DFT results

At the DD-RSH-CAM level, the sodium interstitial (Na$_{i}$) in galena (PbS) (Fm$\bar{3}$m, no. 225) shows a nearest-neighbour Na–S distance, charge state +1 of 2.70 Å.